Task: estimate the r2SCAN meta-GGA result for a neutral Al vacancy in Al7BN8 (Cm) (site 4b at 0.34 0.24 0.17, Al-rich).
Answer: energy of formation with atoms fixed at their unrelaxed positions 9.62 eV and net moment change 1 μB

Q: What does r2SCAN meta-GGA give for a neutral P-site vacancy in monoclinic tin thiohypodiphosphate (Sn2P2S6) (P21/c) (P-rich growth conditions) (remark: Another defect let the crystal relax to a form that is 5 meV per atom lower, so the crystal is unstable at 0 K, and these numbers are for the undistorted form)?
A: The energy of formation with atoms fixed at their unrelaxed positions is 6.58 eV and the net moment change is 1 μB.